DFT results

| Formula | Space group | Case | Functional | Remark | Formation energy [eV] |
|---|---|---|---|---|---|
| Ba$_{2}$Ga$_{3}$Sn$_{5}$ | P-4m2 | neutral Ba monovacancy (VBa), 30-atom cell, chemical potentials of the pure elements | rev-vdW-DF2 | doubtful: it includes the strain energy of another functional's geometry | 2.47 |
| Ta$_{8}$Al | I4/mmm | neutral Ta monovacancy (VTa) (next to 1 Al and 13 Ta), Al-rich case, periodic cell with 27 atoms | PET-OMAD-S (machine-learned potential) | - | 2.94 |
| Ta$_{3}$W$_{3}$Mo | Cm | neutral Ta monovacancy (VTa) (site 3 of 3), 28-atom cell, chemical potentials of the pure elements | r2SCAN meta-GGA | - | 4.05 |
| Ta$_{2}$Ru | Cmcm | neutral Ta-on-Ru antisite (TaRu), Ru-rich case, periodic cell with 36 atoms | PET-MAD-S 1.6 (machine-learned potential) | - | 1.16 |